{"compound": "CaIn2F8", "space_group": "C2/m", "method": "r2SCAN", "band gap E_g neglecting spin-orbit coupling (r2SCAN) [eV]": 4.99}